Computed values

Compound  System  Method  Remark  C_Q (e²qQ/h) of ⁷¹Ga [MHz]
underdense amorphous InGaZnO4 of density 5.53 g/cm³  Ga atom (bonded to 4 O; 3.84 Å from the defect) at interstitial H (charge -1; as a hydroxyl; nearest metals Ga at 2.4 Å, Zn at 2.5 Å, Zn at 2.5 Å, Zn at 2.9 Å and Ga at 3.1 Å)  LAK on r²SCAN geometries  such values missed their lab check; a learned potential made the glass; it may ionize in a larger cell; metals trap two of the electrons, and in HSE06 such forms are almost never as stable as charge +1; includes a lasting rearrangement of the glass; the sign means little, as η is near 1  13.2
amorphous phase of In-Ga-Zn-O with 1:1:2 cation stoichiometry  Ga atom (bonded to 4 O; 2.47 Å from the defect) at interstitial H (charge +1; as a hydroxyl; nearest metals Zn at 2.2 Å, Zn at 2.4 Å, Zn at 2.5 Å, Ga at 2.5 Å and In at 2.7 Å)  LAK on r²SCAN geometries  such values missed their lab check; a learned potential made the glass; the sign means little, as η is near 1  -4.7